With r2SCAN+SOC, we obtain for Li2BC2 (I4/mmm, no. 139) (on the lattice of Ga2BC2) a density of states within about 0.2 eV of the Fermi energy of 0.444 states/eV per atom.
With LDA, we obtain for CuAgO (F-43m, no. 216) (remark: doubtful) a density of states within about 0.2 eV of the Fermi energy of 0.814 states/eV per atom.
With GGA-PBE, we obtain for Ga3Ge2 (P4/mbm, no. 127) (on the lattice of Hf3Ge2) (remark: doubtful) a density of states within about 0.2 eV of the Fermi energy of 0.486 states/eV per atom.
With rVV10, we obtain for MoSnS3Se (P3m1, no. 156) (remark: doubtful) a density of states within about 0.2 eV of the Fermi energy of 0.243 states/eV per atom.
With r²SCAN, we obtain for IrPt7 (Cmmm, no. 65) (-1.5% biaxial strain in the (001) plane) a density of states within about 0.2 eV of the Fermi energy of 1.524 states/eV per atom.
Calculations on FeAu4 (R-3m, no. 166) with r²SCAN yield a density of states within about 0.2 eV of the Fermi energy of 0.530 states/eV per atom, a spin polarisation near the Fermi level of -50.22 % and a largest on-site spin moment of 3.271 Bohr magnetons.
With GGA-PBE, we obtain for SnGe3 (P-4m2, no. 115) (+2% biaxial strain in the (100) plane, other dimensions held) a density of states within about 0.2 eV of the Fermi energy of 0.085 states/eV per atom, a total energy per atom referenced to zero strain of 8.121 meV atom⁻¹ and a half-trace of the in-plane stress tensor (compression negative) of 2.281 GPa.
Calculations on W4SiGe5 (Imm2, no. 44) with r²SCAN (remark: doubtful) yield a density of states within about 0.2 eV of the Fermi energy of 0.618 states/eV per atom.
Calculations on NiAs-type MoN (P63/mmc, no. 194) (-1.5% uniaxial strain along [1-100]) with LDA yield a density of states within about 0.2 eV of the Fermi energy of 0.472 states/eV per atom and an average band velocity magnitude at E_F of 6.929 10⁵ m/s.
With revTPSS, we obtain for WGeSi (I4mm) (+2.25% shear strain between [100] and [001]) a density of states within about 0.2 eV of the Fermi energy of 0.151 states/eV per atom and an average band velocity magnitude at E_F of 5.048 10⁵ m/s.
Calculations on Zn2Ge (Fm-3m, no. 225) with WC yield a density of states within about 0.2 eV of the Fermi energy of 0.217 states/eV per atom and an average band velocity magnitude at E_F of 10.32 10⁵ m/s.
Calculations on AlWMo2 (P2/m, no. 10) (-0.8% biaxial strain in the (100) plane) with GGA-PBEsol yield a density of states within about 0.2 eV of the Fermi energy of 0.711 states/eV per atom, an average band velocity magnitude at E_F of 4.052 10⁵ m/s, a total energy per atom referenced to zero strain of 2.879 meV atom⁻¹ and a half-trace of the in-plane stress tensor (compression negative) of -3.584 GPa.
Calculations on ScRuFe2O6 (R3, no. 146) with LDA (remark: doubtful) yield a density of states within about 0.2 eV of the Fermi energy of 0.457 states/eV per atom, a spin polarisation near the Fermi level of -60.87 % and a largest on-site spin moment of 3.431 Bohr magnetons.
With r²SCAN, we obtain for Sc3TiN4 (Pm-3m) (+1% uniaxial strain along [111]) (remark: doubtful) a density of states within about 0.2 eV of the Fermi energy of 0.164 states/eV per atom.
With GGA-PBE, we obtain for PdNiGe2 (Pmn21, no. 31) (+1% uniaxial strain along [001]) a density of states within about 0.2 eV of the Fermi energy of 0.318 states/eV per atom.
Calculations on HfTaSi2 (P4/mmm, no. 123) with GGA-PBEsol yield a density of states within about 0.2 eV of the Fermi energy of 0.526 states/eV per atom, an average band velocity magnitude at E_F of 4.854 10⁵ m/s, a Voigt–Reuss–Hill shear modulus of 59.61 GPa, an isotropic Young's modulus in the Voigt–Reuss–Hill (VRH) scheme of 157.7 GPa, a C11 of 225.5 GPa and a C12 of 176.0 GPa.